We ran WC on gold aluminum sulfide (AuAlS2) in P42/m, tetragonal and found that its conduction-band effective mass is 0.66 m_e.

When the (10-11) surface of AgAsO3 in R-3, rhombohedral (12.4 Å slab) is calculated with PBEsol, the mean distance to the closest neighbouring atom is 1.888 angstrom, the slab thickness between the outermost nuclei is 12.16 angstrom and the smallest interatomic separation is 1.676 angstrom.

When In2Al5P3As4 in R3m, rhombohedral is calculated with r2SCAN, the calculated largest gap near EF is 1.599 eV and the calculated energy separation between the highest filled and lowest empty states is 1.599 eV.

When tantalum niobium platinum silicide (Ta3NbPt4Si4) in Pm, monoclinic is calculated with OFR2, the density of states within about 0.4 eV of the Fermi energy is 0.523 states/eV per atom.

We ran WC on B20 NiSi in P213, cubic and found that its density of states within about 0.4 eV of the Fermi energy is 0.350 states/eV per atom.

When the (001) surface of yttrium ruthenium phosphide (YRu4P2) in P42/mnm, tetragonal (3.7 Å slab) is calculated with PBEsol, the surface energy is 2.35 J/m².

We ran HSE06+D3(BJ) on Se substituting for S (3-fold site) in Bi4As2S3 in P-3m1 (1 in 12) and found that its ΔE_sub is 0.05 eV.

When P substituting for N in Mo3Zn2N in P4132 (1 in 4) is calculated with r2SCAN, the ΔE_sub is 1.35 eV.

When the (110) surface of intermetallic La4YCu5 in P4/mmm, tetragonal (5.0 Å slab) is calculated with BLYP, the density of states within about 0.2 eV of the Fermi energy is 1.507 states/eV per atom.

When Zr2CuGe4 in Cmcm is calculated with LDA, the density of states within about 0.4 eV of the Fermi energy is 0.307 states/eV per atom.

When the neutral Ag vacancy in intermetallic CaLa2Ag6 in P6/mmm, hexagonal (27-atom cell, μi = μi(pure element)) is calculated with r2SCAN, the ΔEf is 0.89 eV.

As measured, ErMnO3 (hexagonal, P63cm) has a band gap of 1.6 eV (approximate value, p-type). We ran HSE12s on ErMnO3 in Pnma and found that its calculated electronic band gap is 0.95 eV.

We ran HSE06 on magnesium yttrium sulfide (MgY2S3) in P-3m1, trigonal and found that its calculated electronic band gap is 0.00 eV.

We ran r2SCAN on Al2TeSSe in Cc, monoclinic and found that its V/N is 28.7 Å³/atom.

When neutral interstitial Rh in scandium rhodium phosphide (Sc2Rh5P2) in P4/mmm, tetragonal (36 atoms/cell) is calculated with HSE06, the density of states within about 0.4 eV of the Fermi energy is 0.303 states/eV per atom.

When Rb2CuAuCl2Br4 in I4/mmm, tetragonal is calculated with PBEsol, the hole effective mass (harmonic mean over directions) is 0.241 m_e.

We ran HSEsol on zirconium tantalum carbide (Zr3Ta4C7) in P-1, triclinic and found that its density of states within about 0.4 eV of the Fermi energy is 0.217 states/eV per atom.

When intermetallic Au2CuSn in R3m, rhombohedral is calculated with PBEsol, the ΔHf is -0.03 eV atom⁻¹.

When cesium gold zinc telluride (CsAuZnTe2) in Cmme, orthorhombic is calculated with PBEsol, the ΔHf is -0.54 eV atom⁻¹.

When the (010) surface of SnSiO4 in Cmmm (12.9 Å film) is calculated with r2SCAN+rVV10 (remark: doubtful: it includes the strain energy of another functional's geometry), the surface energy is 1.68 J/m².

When lithium barium aluminum sulfide (LiBa2AlS4) in P21/m, monoclinic is calculated with B3PW91, the calculated largest gap near EF is 3.672 eV and the calculated energy separation between the highest filled and lowest empty states is 3.672 eV.

When the neutral F vacancy (site 1 of 2) in post-perovskite NaZnF3 (30 atoms/cell) is calculated with mBJ (remark: doubtful), the calculated largest gap near EF is 4.721 eV.

When the (110) surface of lithium scandium palladium germanide (LiScPdGe) in F-43m, cubic (8.8 Å slab) is calculated with HSE06 (remark: doubtful: it includes the strain energy of another functional's geometry), the surface energy is 1.14 J/m².

When intermetallic Fe8Ni2InGa3 in Pm, monoclinic is calculated with SOGGA11, the net magnetic moment μ is 1.17 Bohr magnetons per atom.

We ran HSE12s on tantalum niobium carbide (Ta4NbC5) in I4/m, tetragonal and found that its density of states within about 0.2 eV of the Fermi energy is 0.268 states/eV per atom.

When the (311) surface of L12 Pt3Sn (6.0 Å slab) is calculated with vdW-DF2, the WF is 5.25 eV.

We ran PET-OMat-S (machine-learned potential) on niobium tin platinum sulfide (NbSn2PtS8) in P2/m, monoclinic (remark: doubtful: it includes the strain energy of another functional's geometry) and found that its ΔHf is -0.46 eV atom⁻¹.

When intermetallic Co5Pd2Ni in R3m, rhombohedral is calculated with r2SCAN, the density of states within about 0.4 eV of the Fermi energy is 0.940 states/eV per atom, the electron spin polarization in an energy window around EF is -69.60 % and the maximum spin magnetic moment on a single atom is 1.974 μ_B.

We ran PBEsol on Ge3Sn2C3 in Fmm2, orthorhombic and found that its calculated electronic band gap is 0.00 eV.

When intermetallic La3Pd in Cmcm, orthorhombic is calculated with PBEsol, the density of states within about 0.4 eV of the Fermi energy is 1.273 states/eV per atom, the Hill shear modulus is 15.96 GPa, the Hill-averaged Young's modulus is 41.70 GPa, the ν (Hill average) is 0.306, the longitudinal sound velocity vl (polycrystalline) is 2.777 km s⁻¹ and the vt (polycrystal) is 1.467 km s⁻¹.

When niobium molybdenum aluminum carbide (Nb2Mo2AlC3) in P63/mmc, hexagonal is calculated with PBEsol, the density of states within about 0.4 eV of the Fermi energy is 0.466 states/eV per atom.

When Ta4W5Mo in P4/mmm is calculated with PBEsol, the ΔHf is -0.10 eV atom⁻¹.